First-principles data

Calculations on substitutional Co on the Ir site at the Σ3 (111)[1-10] symmetric tilt grain boundary of CsCl-type IrAl (solute concentration at the boundary of 1 atom/0.62 nm²) with r²SCAN (remark: not checked against measurements) yield a segregation energy from a substitutional site in bulk IrAl (negative if bound) (most stable site) of 0.35 eV. Calculations on Ir substituting for Al at the coincidence interface of IrAl(110) with O-terminated α-quartz SiO2(0001) (substituting on the most compressed Al site, one antisite atom per 1.27 nm², matched at 10:6 surface cells, rotated by 0°, SiO2 strained by 1.4% and -0.6%) with r²SCAN (remark: not checked against measurements; an idealized interface, with no sites tried inside the SiO2; the partner has distorted; the host has moments that may be an artifact) yield a segregation energy from a substitutional site in bulk IrAl (negative if bound) of 1.18 eV. Calculations on P substituting for Ir at the coincidence interface of IrAl(110) with Ta-terminated WC-type TaN(0001) (one solute atom per 1.14 nm², matched at 9:16 surface cells, rotated by 5.9°, TaN strained by -0.4% and -4.2%) with GGA-PBEsol (remark: not checked against measurements; an idealized interface, with no sites tried inside the TaN) yield a segregation energy from a substitutional site in bulk IrAl (negative if bound) (most stable site) of -1.94 eV.